Computed values

crystal	symmetry	case	theory	remark	nickel-61 hyperfine coupling tensor eigenvalue closest to zero [MHz]	principal component of A(⁶¹Ni) with the second-largest absolute value [MHz]	largest-magnitude eigenvalue of the nickel-61 hyperfine coupling tensor [MHz]	core spin-polarization part of the ⁶¹Ni Fermi contact interaction [MHz]
alpha-aluminium oxide	R3̄c	Ni interstitial defect (Niᵢ), charge +2, spin 1, about S6 symmetry, nucleus: Ni with 6 O at 1.97 Å and 2 Al at 2.24 Å, part of the defect and with the most spin	HSE06	transition-metal guests' couplings missed their lab check; much of the isotropic part may be the PAW potential's error; the orbital term is left out, and may be large	69.4	69.4	85.4	78.0